| compound | space group | case | theory | remark | result |
|---|---|---|---|---|---|
| Pt4ScBa3 | #123 | - | r2SCAN | - | C33 125.2 GPa; C44 13.00 GPa; νH 0.354; longitudinal wave velocity of the polycrystalline aggregate 2.997 km s⁻¹; vt (polycrystal) 1.424 km s⁻¹; Debye temperature from elastic wave velocities 163.3 K |
| Al3In2AsSb4 | #160 | - | HISS | - | volume 29.8 Å^3/atom |
| Ni7Co | R-3m | on the lattice of Fe7Co | AM05 | - | density of electronic states g(E) within roughly 0.2 eV on either side of the Fermi level 1.683 states/eV per atom; spin polarization around the Fermi energy -73.35 %; maximum spin magnetic moment on a single atom 1.875 μB |
| C5H6IN3O2 | P212121 | at 1 GPa | LDA | doubtful | orientationally averaged effective hole mass (harmonic average) 6.872 m₀ |
| Na4ZnMgSi2Se8 | #38 | at a pressure of 2 GPa | HSE06 | - | maximum first-shell Mg–neighbour separation r_max 2.559 angstrom; volume change -4.924 % |
| beryllium oxide | #136 | uniaxial strain ∥ [100]: -1% | GLLB-SC | - | orientationally averaged effective hole mass (harmonic average) 1.340 m₀ |
| FeMn | #65 | - | PET-OMat-S (machine-learned potential) | - | volume 11.2 Å^3/atom |
| Sc3HfAg4 | I4/mmm | I4/mmm order with 42% unlike pairs | r2SCAN | - | density of electronic states g(E) within roughly 0.4 eV on either side of the Fermi level 0.959 states/eV per atom; energy difference ΔE with respect to the P4/mmm ordered configuration 1.807 meV per atom |
| FeSi-type RuSi | P213 | -0.75% biaxial strain in the (111) plane | PBEsol+DMFT | - | largest local d moment surviving at long times in the paramagnet 0.054 μB; largest instantaneous d-shell magnetic moment 1.415 μB |
| AlGaIn5As7 | #160 | - | PET-MAD-S 1.6 (machine-learned potential) | - | volume 21.7 Å^3/atom |
| GaCr4 | #87 | - | PBEsol | - | lowest ω_opt(Γ) (< 0 if imaginary) 211.6 1/cm |
| Ru3Al2Co7 | P3m1 | - | BEEF-vdW | - | density of electronic states g(E) within roughly 0.4 eV on either side of the Fermi level 1.071 states/eV per atom; spin polarization around the Fermi energy -21.23 %; maximum spin magnetic moment on a single atom 1.664 μB |
| Ba2C2Br | #15 | constrained to the Ba2C2I lattice | HSE06 | - | density of electronic states g(E) within roughly 0.2 eV on either side of the Fermi level 0.410 states/eV per atom |
| PbSiCSn | Pmm2 | - | r2SCAN | doubtful | density of electronic states g(E) within roughly 0.2 eV on either side of the Fermi level 0.316 states/eV per atom |
| CdPb4S4Se | R3m | - | PBEsol | - | conduction-band effective mass 0.14 m₀ |
| VTiZrN4 | #36 | - | PET-OMat-S (machine-learned potential) | - | volume 10.2 Å^3/atom |